tetragonal Nb5Ge3, 15 GPa / rev-vdW-DF2 / computed electronic band gap: 0.00 eV [experiment: Nb5Ge3 (I4/mcm) at ambient pressure: band gap 0 eV (a metal, no gap)]